Calculated properties

formula  symmetry  case  functional  result
Ag2Al2Te3Se  C2  electrons  r2SCAN + spin-orbit coupling  maximum S²σ/τ at 600 K for abs(S) ≥ 100 μV/K 4.2 ×10¹⁰ W/(m K² s); maximum S²σ/τ at 900 K for abs(S) ≥ 100 μV/K 10 ×10¹⁰ W/(m K² s)
YPt2In  P6_3/mmc, No. 194  -  r2SCAN meta-GGA  a-axis plasma energy 5.1 eV; Drude plasma energy ħω_p in the c direction 4.2 eV